DFT results

## AlClI₂ on Al/Ni-terminated NiAl(110)
r2SCAN+rVV10//rev-vdW-DF2 results
remark: the same calculation in rev-vdW-DF2 missed its lab check; a pose with a barely broken bond is lower; some starts fell apart, so it may be short-lived
chemisorption or physisorption energy (negative if bound): -2.09 eV
formation energy relative to Al(s), HCl(g), HI(g) and H₂(g): -5.01 eV

## surface reaction cyclo[C(CC)CCCHCHCH](a) → CCHCHCHC(C)CC(a) on the Mo(321) facet
harmonic transition-state theory on RPBE//rev-vdW-DF2 results
log10 of the forward rate coefficient in s⁻¹ at 200 °C: 4.9
log10 of the forward rate coefficient in s⁻¹ at 300 °C: 6.4
log10 of the forward rate coefficient in s⁻¹ at 400 °C: 7.5
log10 kb(300 °C) in s⁻¹, backward reaction: 7.4

## ScBr₃ + SiH₂Cl₂ → ScBr₂Cl + SiH₂BrCl (gas-phase ligand exchange)
ωB97X-D3(BJ) results
R_Sc–Br (reacting bond in reactant 1): 2.41 Å
first-reactant Mayer bond order for the Sc–Br bond that undergoes reaction: 1.12
q(Sc) (Hirshfeld, reactant 1): 0.59 e
bond distance d(Si–Cl) (reactant 2, reacting bond): 2.04 Å
Mayer bond order in reactant 2 of the Si–Cl bond involved in the reaction: 1.18
Hirshfeld (stockholder) charge of silicon in the second reactant: 0.35 e

## a Si dangling bond (backed by two Si and one Ge) near the interface of HfO2/SiO2 on Si0.75Ge0.25(001) strained to Si, 0.4 Å into the Si0.75Ge0.25 from interface 1, the upper (001) face of Si0.75Ge0.25 against SiO2, total charge 0, reaction: Si• + H2O → Si-OH + H
RPBE results
remark: one path at one site in one model; the released atom ends up bonded, not free; an end point may not be fully relaxed; the start differs between HSE06 and r2SCAN; not checked against measurements
Ea (forward): 0.90 eV

## freestanding (110)-oriented HfO₂ thin film 8 cation layers thick, cut from the ferroelectric orthorhombic Pca2_1 phase, polar axis c, with 5 H2O taken up on each face per 36 Å² cell
r2SCAN+rVV10 results
remark: not checked against measurements
surface stress component parallel to the 5.04 Å lattice vector (positive = tensile): -1.22 N/m
surface stress perpendicular to the 5.04 Å cell edge (tensile positive): -1.22 N/m
magnitude of the shear component of the surface stress along the 5.04 Å axis: 0.02 N/m

## Se + Xe system (two neutral atoms in free space), lowest electronic state found, classical scattering by the repulsive part of the potential, Xe striking Se at rest, by laboratory energy
scalar-relativistic r2SCAN results
remark: not checked against measurements
nuclear stopping cross section at 266 eV: 668 eV Å²
nuclear stopping cross section at 799 eV: 1230 eV Å²
nuclear stopping cross section at 2663 eV: 2230 eV Å²
nuclear stopping cross section at 7988 eV: 3490 eV Å²

## bare buckled-dimer Ge(100), p(2×2) cell, following fluorine adsorption to 4.7 × 10¹⁴ cm⁻², removal of one surface atom as GeF2(g), 1.28 nm² cell
RPBE//r2SCAN+rVV10 results
remark: not checked against measurements; an upper bound
removal energy at the easiest site found, with any ligands taken from the surface: 1.57 eV

## monoclinic ZnGaInO₄ [P2/m], Al substituting for Ga adjacent to N substituting for O, Ga and Zn ordered in rows, charge +2, C1 but nearly Cs symmetry, atom: the defect's N, with 1 O, 1 Al and 2 Zn as neighbours
r2SCAN meta-GGA results
remark: the defect has a further local mode, which wasn't calculated
on-site force constant along the stiffest axis (all other atoms fixed): 28.4 eV/Å²
on-site IFC (intermediate axis, other atoms fixed): 21.6 eV/Å²
on-site force constant along the softest direction (all other atoms fixed): 7.00 eV/Å²

## SrTiO₃ (perovskite, 4 f.u. cell, 3 Ba in place of Sr), lowest arrangement found, (110) film at +2% biaxial strain, space group Pm, pseudocubic axes a ≤ b
r2SCAN+rVV10 results
remark: not checked against measurements; for one orientation of the dopants; the cell is polar, so this may be a frozen ferroelectric's response; omits the quantum motion that keeps real SrTiO3 non-polar; includes local shifts around the defects
ionic polarization calculated from formal charges: 28.0 μC cm⁻²

## the reaction WF6* + B* → WF5* + BF* on W(110)
harmonic transition-state theory on optB88-vdW//rev-vdW-DF2 results
remark: the same calculation in rev-vdW-DF2 missed its lab check on barriers; DFT didn't follow the whole path
log10 of the reverse rate constant in s⁻¹ at 300 °C, per site at unit coverages: -12.4

## amorphous SiO₂ surface bearing 4.1 OH groups per nm², reaction C8H11O2Si* + H2 → C8H12O2Si + H* at a full inhibitor layer of trimethoxy(phenyl)silane (bound by SiPh(OMe)3 + H* → SiC8H11O2* + CH4O; 2.1 per nm²), 1.45 nm² cell
r2SCAN+rVV10 results
remark: one patch of a glass that a learned potential made; the slab has a lower form
Bader partial charge on the reacting O atom in the transition-state structure: -1.56 e
Bader partial charge on the reacting Si atom in the transition-state structure: 3.17 e

## amorphous InGaZnO_x (In/Ga/Zn molar ratio 1/2/1), Zn atom (neighbours O at 1.93, 1.95, 1.97 and 2.05 Å; nearest metal Ga at 2.99 Å), defect-free, quenched sample 3
r2SCAN meta-GGA results
remark: not checked against measurements; a learned potential made the glass
ΔEB(Zn 1s, initial state) with respect to the pristine-film Zn average: 0.00 eV

## cyclo[C(CHC)CHCHCHCHCH]* → cyclo[C(CC)CHCHCHCHCH]* + H* on Ru(10-15)
harmonic transition-state theory on r2SCAN+rVV10//rev-vdW-DF2 results
remark: the same calculation in rev-vdW-DF2 missed its lab check on barriers
log10 of the forward rate coefficient in s⁻¹ at 200 °C: 7.0
log10 of the forward rate coefficient in s⁻¹ at 300 °C: 8.1
log10 of the forward rate coefficient in s⁻¹ at 400 °C: 8.9
log10 of the reverse rate constant in s⁻¹ at 300 °C, per site at unit coverages: 6.1

## single-atom Cs on a suspended graphene sheet with a 4N-substituted divacancy rim
HSE06+rVV10 on r2SCAN+rVV10 geometries results
remark: not checked against measurements
permeation barrier across the sheet, referenced to the landing site: 8.43 eV

## reaction chd* → cyclo[CH2CHCHCHCHCH]* + H* on C49-TiSi2(021), chd: 1,3-cyclohexadiene
non-spin-polarized r2SCAN+rVV10//rev-vdW-DF2 results
remark: the same calculation in rev-vdW-DF2 missed its lab check; these minima needn't be the lowest
Ea,fwd (from the adjacent pre-TS minimum): 0.101 eV
transition-state energy relative to the local minimum just after it on the reaction path: 0.564 eV

## 4H-SiC, P substituting for C adjacent to a Si vacancy defect, on the hexagonal site of C and the quasi-cubic site of Si, net spin 1 μB at charge -2 and 0 μB at charge -3, in a metastable form at charge -3
HISS results
remark: the same atoms are lower as another defect
ΔQ in the one-dimensional configuration coordinate diagram (-2/-3): 0.80 amu^½ Å
maximum ionic displacement between the -2 and -3 charge states: 0.06 Å